Computed values

WReO6 in P4/mmm
functional: vdW-DF-cx
average volume per atom: 13.5 Å³ per atom

Pb3CdSSe3 in R3m, -2% biaxial strain in the (0001) plane
functional: PET-OMAD-S (machine-learned potential)
average volume per atom: 25.7 Å³ per atom